DFT results

* Pt2Cu2P [Ccc2]: r2SCAN EFG V_zz (Cu) 4.02 ×10²¹ V/m², η_Q(Cu) 0.50, size of the Cu NMR quadrupolar coupling C_Q 21.4 MHz, max. NQR freq. (Cu) 11.1 MHz, EFG V_zz (P) -1.50 ×10²¹ V/m², η_Q(P) 0.25